DFT results

ordered Hf0.5Zr0.5O2 (Pc), tantalum–carbon complex (Ta_Hf–C_O), alloy with ordered site occupancies, energetically preferred defect structure taken separately for each charge
functional: HSE06 hybrid DFT
remark: not checked against measurements
change in formation energy at a hydrostatic volume change of -1.5% (charge -1, Fermi level at the valence band top): 60 meV
change in formation energy at a hydrostatic volume change of +1.5% (charge -1, Fermi level at the valence band top): -56 meV
change in formation energy at -2% biaxial strain in the (001) plane (charge -1, Fermi level at the valence band top): 43 meV
change in formation energy at +2% biaxial strain in the (001) plane (charge -1, Fermi level at the valence band top): -81 meV
change in formation energy at -1% strain under uniaxial stress along [100] (charge -1, Fermi level at the valence band top): -9 meV
change in formation energy at +1% strain under uniaxial stress along [100] (charge -1, Fermi level at the valence band top): 5 meV

cubic AsB, vacancy–beryllium complex (Vac_As–Be_B), most stable geometry for each charge state
functional: HSE06 hybrid DFT
remark: not checked against measurements
change in formation energy at a hydrostatic volume change of -1.5% (charge 0): -45 meV
change in formation energy at a hydrostatic volume change of +1.5% (charge 0): 21 meV
change in formation energy at -2% biaxial strain in the (001) plane in the most favourable orientation (charge 0): -162 meV
change in formation energy at +2% biaxial strain in the (001) plane in the most favourable orientation (charge 0): -17 meV
change in formation energy at -1% strain under uniaxial stress along [110] in the most favourable orientation (charge 0): -53 meV
change in formation energy at +1% strain under uniaxial stress along [110] in the most favourable orientation (charge 0): -20 meV

MgO (Fm-3m), B on Mg's site next to Sc on Mg's site, in its lowest form at each charge
functional: HSE06 hybrid DFT
remark: not checked against measurements
change in formation energy at a hydrostatic volume change of -1.5% (charge 0): 169 meV
change in formation energy at a hydrostatic volume change of +1.5% (charge 0): -173 meV
change in formation energy at -2% biaxial strain in the (001) plane in the most favourable orientation (charge 0): 112 meV
change in formation energy at +2% biaxial strain in the (001) plane in the most favourable orientation (charge 0): -417 meV
change in formation energy at -1% strain under uniaxial stress along [110] in the most favourable orientation (charge 0): -24 meV
change in formation energy at +1% strain under uniaxial stress along [110] in the most favourable orientation (charge 0): -170 meV

zinc-blende TeZn, cobalt dopant on a zinc site, most stable geometry for each charge state
functional: HSE06 hybrid DFT
remark: not checked against measurements
change in formation energy at a hydrostatic volume change of -1.5% (charge 0): -7 meV
change in formation energy at a hydrostatic volume change of +1.5% (charge 0): 6 meV
change in formation energy at -2% biaxial strain in the (001) plane in the most favourable orientation (charge 0): -10 meV
change in formation energy at +2% biaxial strain in the (001) plane in the most favourable orientation (charge 0): 6 meV
change in formation energy at -1% strain under uniaxial stress along [110] in the most favourable orientation (charge 0): -2 meV
change in formation energy at +1% strain under uniaxial stress along [110] in the most favourable orientation (charge 0): 2 meV

3C-CSi, vacancy–phosphorus complex (Vac_Si–P_Si), most stable geometry for each charge state
functional: HSE06 hybrid DFT
remark: the spin is unsure; not checked against measurements
change in formation energy at a hydrostatic volume change of -1.5% (charge 0): -13 meV
change in formation energy at a hydrostatic volume change of +1.5% (charge 0): -2 meV
change in formation energy at -2% biaxial strain in the (001) plane in the most favourable orientation (charge 0): -92 meV
change in formation energy at +2% biaxial strain in the (001) plane in the most favourable orientation (charge 0): -85 meV
change in formation energy at -1% strain under uniaxial stress along [110] in the most favourable orientation (charge 0): -18 meV
change in formation energy at +1% strain under uniaxial stress along [110] in the most favourable orientation (charge 0): -25 meV

theta-Al2O3 (C2/m), nitrogen–magnesium complex (N_O–Mg_Al), most stable geometry for each charge state
functional: HSE06 hybrid DFT
remark: the supercell may bias an open shell's anisotropy; not checked against measurements
change in formation energy at a hydrostatic volume change of -1.5% (charge +1, Fermi level at the valence band top): 162 meV
change in formation energy at a hydrostatic volume change of +1.5% (charge +1, Fermi level at the valence band top): -166 meV
change in formation energy at -2% biaxial strain in the (001) plane (charge +1, Fermi level at the valence band top): 264 meV
change in formation energy at +2% biaxial strain in the (001) plane (charge +1, Fermi level at the valence band top): -266 meV
change in formation energy at -1% strain under uniaxial stress along [100] (charge +1, Fermi level at the valence band top): -31 meV
change in formation energy at +1% strain under uniaxial stress along [100] (charge +1, Fermi level at the valence band top): 34 meV

wurtzite AlN (P6_3mc), sulfur–calcium complex (S_N–Ca_Al), most stable geometry for each charge state
functional: HSE06 hybrid DFT
remark: the pair may not be bound; not checked against measurements
change in formation energy at a hydrostatic volume change of -1.5% (charge +2, Fermi level at the valence band top): 485 meV
change in formation energy at a hydrostatic volume change of +1.5% (charge +2, Fermi level at the valence band top): -474 meV
change in formation energy at -2% biaxial strain in the (001) plane (charge +2, Fermi level at the valence band top): 706 meV
change in formation energy at +2% biaxial strain in the (001) plane (charge +2, Fermi level at the valence band top): -708 meV
change in formation energy at -1% strain under uniaxial stress along [100] in the most favourable orientation (charge +2, Fermi level at the valence band top): 109 meV
change in formation energy at +1% strain under uniaxial stress along [100] in the most favourable orientation (charge +2, Fermi level at the valence band top): -127 meV

monoclinic O2Zr, yttrium–germanium complex (Y_Zr–Ge_Zr), most stable geometry for each charge state
functional: HSE06 hybrid DFT
remark: not checked against measurements
change in formation energy at a hydrostatic volume change of -1.5% (charge -1, Fermi level at the valence band top): 54 meV
change in formation energy at a hydrostatic volume change of +1.5% (charge -1, Fermi level at the valence band top): -43 meV
change in formation energy at -2% biaxial strain in the (001) plane (charge -1, Fermi level at the valence band top): -90 meV
change in formation energy at +2% biaxial strain in the (001) plane (charge -1, Fermi level at the valence band top): 28 meV
change in formation energy at -1% strain under uniaxial stress along [100] (charge -1, Fermi level at the valence band top): 45 meV
change in formation energy at +1% strain under uniaxial stress along [100] (charge -1, Fermi level at the valence band top): -42 meV

bixbyite O3Sc2, hydrogen–zirconium complex (H_i–Zr_Sc), most stable geometry for each charge state
functional: HSE06 hybrid DFT
remark: not checked against measurements
change in formation energy at a hydrostatic volume change of -1.5% (charge 0): 69 meV
change in formation energy at a hydrostatic volume change of +1.5% (charge 0): -66 meV
change in formation energy at -2% biaxial strain in the (001) plane in the most favourable orientation (charge 0): 115 meV
change in formation energy at +2% biaxial strain in the (001) plane in the most favourable orientation (charge 0): -91 meV
change in formation energy at -1% strain under uniaxial stress along [110] in the most favourable orientation (charge 0): 5 meV
change in formation energy at +1% strain under uniaxial stress along [110] in the most favourable orientation (charge 0): -37 meV

c-BN, oxygen–carbon complex (O_N–C_B), most stable geometry for each charge state
functional: HSE06 hybrid DFT
remark: a charge isn't stable at this strain; not checked against measurements
change in formation energy at a hydrostatic volume change of -1.5% (charge -1, Fermi level at the valence band top): 227 meV
change in formation energy at -2% biaxial strain in the (001) plane in the most favourable orientation (charge -1, Fermi level at the valence band top): -82 meV

monoclinic HfO2, lithium–lanthanum complex (Li_i–La_Hf), most stable geometry for each charge state
functional: HSE06 hybrid DFT
remark: the supercell may bias an open shell's anisotropy; not checked against measurements
change in formation energy at a hydrostatic volume change of -1.5% (charge +2, Fermi level at the valence band top): 263 meV
change in formation energy at a hydrostatic volume change of +1.5% (charge +2, Fermi level at the valence band top): -324 meV
change in formation energy at -2% biaxial strain in the (001) plane (charge +2, Fermi level at the valence band top): 418 meV
change in formation energy at +2% biaxial strain in the (001) plane (charge +2, Fermi level at the valence band top): -534 meV
change in formation energy at -1% strain under uniaxial stress along [100] (charge +2, Fermi level at the valence band top): 8 meV
change in formation energy at +1% strain under uniaxial stress along [100] (charge +2, Fermi level at the valence band top): -24 meV

HfSiO4 (I41/amd), Al on Si's site next to interstitial H, in its lowest form at each charge
functional: HSE06 hybrid DFT
remark: not checked against measurements
change in formation energy at a hydrostatic volume change of -1.5% (charge 0): 123 meV
change in formation energy at a hydrostatic volume change of +1.5% (charge 0): -121 meV
change in formation energy at -2% biaxial strain in the (001) plane (charge 0): 139 meV
change in formation energy at +2% biaxial strain in the (001) plane (charge 0): -110 meV
change in formation energy at -1% strain under uniaxial stress along [100] in the most favourable orientation (charge 0): 0 meV
change in formation energy at +1% strain under uniaxial stress along [100] in the most favourable orientation (charge 0): -60 meV

orthorhombic N2OSi2 (Cmc2_1), vacancy–boron complex (Vac_O–B_Si), most stable geometry for each charge state
functional: HSE06 hybrid DFT
remark: not checked against measurements
change in formation energy at a hydrostatic volume change of -1.5% (charge +1, Fermi level at the valence band top): -51 meV
change in formation energy at a hydrostatic volume change of +1.5% (charge +1, Fermi level at the valence band top): 39 meV
change in formation energy at -2% biaxial strain in the (001) plane (charge +1, Fermi level at the valence band top): -124 meV
change in formation energy at +2% biaxial strain in the (001) plane (charge +1, Fermi level at the valence band top): -56 meV
change in formation energy at -1% strain under uniaxial stress along [100] (charge +1, Fermi level at the valence band top): -25 meV
change in formation energy at +1% strain under uniaxial stress along [100] (charge +1, Fermi level at the valence band top): 5 meV

rhombohedral LaAlO3 (R-3c), Ca on La's site next to a vacancy of O, in its lowest form at each charge
functional: HSE06 hybrid DFT
remark: rough, as the host's stress is far from linear; the supercell may bias an open shell's anisotropy; not checked against measurements
change in formation energy at a hydrostatic volume change of -1.5% (charge 0): -60 meV
change in formation energy at a hydrostatic volume change of +1.5% (charge 0): 48 meV
change in formation energy at +2% biaxial strain in the (001) plane (charge 0): 62 meV
change in formation energy at -1% strain under uniaxial stress along [100] in the most favourable orientation (charge 0): -24 meV
change in formation energy at +1% strain under uniaxial stress along [100] in the most favourable orientation (charge 0): 2 meV

zinc-blende CdTe (F-43m), hydrogen–vacancy complex (H_i–Vac_Te), most stable geometry for each charge state
functional: HSE06 hybrid DFT
remark: not checked against measurements
change in formation energy at a hydrostatic volume change of -1.5% (charge +1, Fermi level at the valence band top): -3 meV
change in formation energy at a hydrostatic volume change of +1.5% (charge +1, Fermi level at the valence band top): -6 meV
change in formation energy at -2% biaxial strain in the (001) plane in the most favourable orientation (charge +1, Fermi level at the valence band top): -41 meV
change in formation energy at +2% biaxial strain in the (001) plane in the most favourable orientation (charge +1, Fermi level at the valence band top): 38 meV
change in formation energy at -1% strain under uniaxial stress along [110] in the most favourable orientation (charge +1, Fermi level at the valence band top): -15 meV
change in formation energy at +1% strain under uniaxial stress along [110] in the most favourable orientation (charge +1, Fermi level at the valence band top): 6 meV

zinc-blende GaP, vacancy–tellurium complex (Vac_P–Te_P), most stable geometry for each charge state
functional: HSE06 hybrid DFT
remark: not checked against measurements
change in formation energy at a hydrostatic volume change of -1.5% (charge 0): -47 meV
change in formation energy at a hydrostatic volume change of +1.5% (charge 0): 32 meV
change in formation energy at -2% biaxial strain in the (001) plane in the most favourable orientation (charge 0): -488 meV
change in formation energy at +2% biaxial strain in the (001) plane in the most favourable orientation (charge 0): -140 meV
change in formation energy at -1% strain under uniaxial stress along [110] in the most favourable orientation (charge 0): -124 meV
change in formation energy at +1% strain under uniaxial stress along [110] in the most favourable orientation (charge 0): -53 meV

cubic In2O3, fluorine–zinc complex (F_i–Zn_In), most stable geometry for each charge state
functional: HSE06 hybrid DFT
remark: the supercell may bias an open shell's anisotropy; not checked against measurements
change in formation energy at a hydrostatic volume change of -1.5% (charge -1, Fermi level at the valence band top): 68 meV
change in formation energy at a hydrostatic volume change of +1.5% (charge -1, Fermi level at the valence band top): -72 meV
change in formation energy at -2% biaxial strain in the (001) plane in the most favourable orientation (charge -1, Fermi level at the valence band top): 10 meV
change in formation energy at +2% biaxial strain in the (001) plane in the most favourable orientation (charge -1, Fermi level at the valence band top): -155 meV
change in formation energy at -1% strain under uniaxial stress along [110] in the most favourable orientation (charge -1, Fermi level at the valence band top): -34 meV
change in formation energy at +1% strain under uniaxial stress along [110] in the most favourable orientation (charge -1, Fermi level at the valence band top): -73 meV

cubic Y2O3 (Ia-3), Ca on Y's site next to Zr on Y's site, in its lowest form at each charge
functional: HSE06 hybrid DFT
remark: the supercell may bias an open shell's anisotropy; not checked against measurements
change in formation energy at a hydrostatic volume change of -1.5% (charge +1, Fermi level at the valence band top): -57 meV
change in formation energy at a hydrostatic volume change of +1.5% (charge +1, Fermi level at the valence band top): 51 meV
change in formation energy at -2% biaxial strain in the (001) plane in the most favourable orientation (charge +1, Fermi level at the valence band top): -98 meV
change in formation energy at +2% biaxial strain in the (001) plane in the most favourable orientation (charge +1, Fermi level at the valence band top): 46 meV
change in formation energy at -1% strain under uniaxial stress along [110] in the most favourable orientation (charge +1, Fermi level at the valence band top): -39 meV
change in formation energy at +1% strain under uniaxial stress along [110] in the most favourable orientation (charge +1, Fermi level at the valence band top): 3 meV

zinc-blende GaSb, sulfur dopant on an antimony site, most stable geometry for each charge state
functional: HSE06 hybrid DFT
remark: not checked against measurements
change in formation energy at a hydrostatic volume change of -1.5% (charge +1, Fermi level at the valence band top): -63 meV
change in formation energy at a hydrostatic volume change of +1.5% (charge +1, Fermi level at the valence band top): 59 meV
change in formation energy at -2% biaxial strain in the (001) plane (charge +1, Fermi level at the valence band top): -25 meV
change in formation energy at +2% biaxial strain in the (001) plane (charge +1, Fermi level at the valence band top): 224 meV
change in formation energy at -1% strain under uniaxial stress along [110] (charge +1, Fermi level at the valence band top): 36 meV
change in formation energy at +1% strain under uniaxial stress along [110] (charge +1, Fermi level at the valence band top): 55 meV

zinc-blende InP (F-43m), vacancy–nitrogen complex (Vac_P–N_P), most stable geometry for each charge state
functional: HSE06 hybrid DFT
change in formation energy at a hydrostatic volume change of -1.5% (charge +3, Fermi level at the valence band top): 17 meV
change in formation energy at a hydrostatic volume change of +1.5% (charge +3, Fermi level at the valence band top): -24 meV
change in formation energy at -2% biaxial strain in the (001) plane in the most favourable orientation (charge +3, Fermi level at the valence band top): 164 meV
change in formation energy at +2% biaxial strain in the (001) plane in the most favourable orientation (charge +3, Fermi level at the valence band top): 248 meV
change in formation energy at -1% strain under uniaxial stress along [110] in the most favourable orientation (charge +3, Fermi level at the valence band top): 146 meV
change in formation energy at +1% strain under uniaxial stress along [110] in the most favourable orientation (charge +3, Fermi level at the valence band top): 49 meV

wurtzite BeO (P6_3mc), vacancy–fluorine complex (Vac_O–F_O), most stable geometry for each charge state
functional: HSE06 hybrid DFT
remark: not checked against measurements
change in formation energy at a hydrostatic volume change of -1.5% (charge 0): 32 meV
change in formation energy at a hydrostatic volume change of +1.5% (charge 0): -40 meV
change in formation energy at +2% biaxial strain in the (001) plane (charge 0): -166 meV
change in formation energy at -1% strain under uniaxial stress along [100] in the most favourable orientation (charge 0): -43 meV
change in formation energy at +1% strain under uniaxial stress along [100] in the most favourable orientation (charge 0): -73 meV

cubic CaF2, vacancy–lanthanum complex (Vac_F–La_Ca), most stable geometry for each charge state
functional: HSE06 hybrid DFT
remark: the supercell may bias an open shell's anisotropy; not checked against measurements
change in formation energy at a hydrostatic volume change of -1.5% (charge -1, Fermi level at the valence band top): 151 meV
change in formation energy at a hydrostatic volume change of +1.5% (charge -1, Fermi level at the valence band top): -149 meV
change in formation energy at -2% biaxial strain in the (001) plane in the most favourable orientation (charge -1, Fermi level at the valence band top): 208 meV
change in formation energy at +2% biaxial strain in the (001) plane in the most favourable orientation (charge -1, Fermi level at the valence band top): -426 meV
change in formation energy at -1% strain under uniaxial stress along [110] in the most favourable orientation (charge -1, Fermi level at the valence band top): 28 meV
change in formation energy at +1% strain under uniaxial stress along [110] in the most favourable orientation (charge -1, Fermi level at the valence band top): -54 meV

diamond (C), sulfur–oxygen complex (S_C–O_C), most stable geometry for each charge state
functional: HSE06 hybrid DFT
change in formation energy at a hydrostatic volume change of -1.5% (charge +1, Fermi level at the valence band top): 501 meV
change in formation energy at a hydrostatic volume change of +1.5% (charge +1, Fermi level at the valence band top): -492 meV
change in formation energy at -2% biaxial strain in the (001) plane in the most favourable orientation (charge +1, Fermi level at the valence band top): 882 meV
change in formation energy at +2% biaxial strain in the (001) plane in the most favourable orientation (charge +1, Fermi level at the valence band top): -1120 meV
change in formation energy at -1% strain under uniaxial stress along [110] in the most favourable orientation (charge +1, Fermi level at the valence band top): 171 meV
change in formation energy at +1% strain under uniaxial stress along [110] in the most favourable orientation (charge +1, Fermi level at the valence band top): -309 meV

diamond cubic Si, selenium–indium complex (Se_Si–In_Si), most stable geometry for each charge state
functional: HSE06 hybrid DFT
change in formation energy at a hydrostatic volume change of -1.5% (charge 0): 140 meV
change in formation energy at a hydrostatic volume change of +1.5% (charge 0): -140 meV
change in formation energy at -2% biaxial strain in the (001) plane in the most favourable orientation (charge 0): 191 meV
change in formation energy at +2% biaxial strain in the (001) plane in the most favourable orientation (charge 0): -283 meV
change in formation energy at -1% strain under uniaxial stress along [110] in the most favourable orientation (charge 0): 32 meV
change in formation energy at +1% strain under uniaxial stress along [110] in the most favourable orientation (charge 0): -86 meV